First-principles data

Task: estimate the r²SCAN+rVV10 result for the reaction Ti(NMe2)4 → Ti(NMe2)3* + NMe2* (Ti(NMe2)4 = tetrakis(dimethylamido)titanium) on bare Cu(111) slab (cell footprint 0.88 nm²) (remark: crowded by its periodic images).
Answer: Ti–N separation at the saddle point for the bond that breaks 3.19 Å and lower bound on the saddle-point imaginary frequency 131 cm-1